RPA@r²SCAN gives Zn2TiGeO6 [R3] a ΔE_mix vs. R3c ZnTiO3 and R3c ZnGeO3 of -2.790 meV/atom.